DFT results

According to PET-OMat-S (machine-learned potential), Hf1 La2 O6 Pb1 in R-3, rhombohedral (under 3 GPa) has an average volume per atom of 16.0 A^3/atom.

According to DFT (PBEsol), Mo1 N2 Ti1 in C2/m, monoclinic ((100) in-plane biaxial strain of +0.8%) has an a-axis lattice constant of 9.754 angstrom, a b of 5.703 angstrom, a cell length c of 5.581 angstrom, a density ρ of 7.353 g cm⁻³, an average nearest-neighbour interatomic distance of 2.138 angstrom and a shortest N–neighbor distance in the first coordination shell of 2.123 angstrom.

At the DFT (PBE) level, Cd3 Mg1 O7 Zn3 in Cm, monoclinic (under uniaxial strain of +0.8% in the [001] direction) shows a harmonic average of the effective mass of holes over crystal directions of 0.268 m_0, a strain energy per atom of 0.322 meV per atom and a tension-positive uniaxial stress of 1.018 GPa.

According to DFT-LDA, Ga1 Ge2 Sb1 Te5 in P3m1, trigonal has a formation energy from the elements of -0.11 eV/atom.